[DFT (r2SCAN)] rhombohedral tantalum vanadium carbide Ta2VC2 (space group R-3m, no. 166): wavelength at the reflectance minimum = 620 nm, reflectivity at the dip = 49 %
[DFT (r2SCAN)] HfZrBiP (space group P-6m2): wavelength at the reflectance minimum = 460 nm, reflectivity at the dip = 44 %
[DFT (r2SCAN)] rhombohedral La-Rh-Ir-Au compound La8RhIr3Au4 (space group R-3m, no. 166): wavelength at the reflectance minimum = 490 nm, reflectivity at the dip = 39 %
[DFT (r2SCAN)] rhombohedral vanadium ruthenium germanide V3Ru4Ge (space group R-3m, no. 166): wavelength at the reflectance minimum = 460 nm, reflectivity at the dip = 59 %
[DFT (r2SCAN)] V2Au3 (space group P4/nmm): wavelength at the reflectance minimum = 720 nm, reflectivity at the dip = 47 %
[DFT (r2SCAN)] hexagonal GeHf3Ru3Si2 (space group P-62m, no. 189): wavelength at the reflectance minimum = 700 nm, reflectivity at the dip = 47 %
[DFT (r2SCAN)] tetragonal Ba-Ag-Au compound BaAg2Au2 (space group I4/mmm, no. 139): wavelength at the reflectance minimum = 650 nm, reflectivity at the dip = 49 %
[DFT (r2SCAN)] tetragonal Ho2O2Sb (space group I4/mmm, no. 139): wavelength at the reflectance minimum = 500 nm, reflectivity at the dip = 8 %